Simulation summary

| formula | space group | theory | result |
|---|---|---|---|
| tetragonal Be13Si3B6C2 | P-4m2 | DFT (r2SCAN) | density 2.48 g/cm³; energy above competing phases 44 meV/atom; cohesive energy 4.90 eV/atom |
| monoclinic strontium cobalt gallium oxide Sr2CoGaO5 | Cc | r²SCAN+U | largest altermagnetic splitting 0.18 eV; mean altermagnetic splitting 0.038 eV; lead of the best altermagnetic order over the best other 4.1 meV per magnetic atom |
| tetragonal barium manganese tantalum oxide Ba2MnTaO6 | I4/mmm | hybrid DFT (HSE06) | volume 13.4 Å³ per atom |
| monoclinic potassium thulium silver oxide KTmAgO2 | Pc | DFT (r2SCAN) | density 7.21 g/cm³; energy above competing phases 48 meV/atom; states at Fermi level 0.05 per eV per atom |